* Bi3O7Sb [P-1, No. 2]: r²SCAN net magnetic moment μ 0.0 μB/atom
* Bi3SbTe6 [R3m, No. 160], neutral missing Te atom, under tellurium-rich conditions: r2SCAN+rVV10 energy of formation 1.7 eV